- Al4PAs2Sb in P-4m2: DFT-LDA formation energy per atom -0.39 eV atom⁻¹
- Hf2NbTe6 in P-31m: rVV10 formation energy per atom -0.60 eV atom⁻¹
- CaMg3Si2 in Pn-3m: r²SCAN formation energy per atom -0.21 eV atom⁻¹
- KAgZnSeS in P-1: PBEsol+D3(BJ) formation energy per atom -0.68 eV atom⁻¹
- Hg7S2Se3Te2 in R3m: r²SCAN formation energy per atom -0.21 eV atom⁻¹
- BaCa3Pd in Pm-3m: r²SCAN formation energy per atom -0.31 eV atom⁻¹
- CoNi3Cu2In2 in Fmmm: GGA-PBEsol formation energy per atom 0.01 eV atom⁻¹
- La2NiP2 in I4/mmm: HSE formation energy per atom -1.28 eV atom⁻¹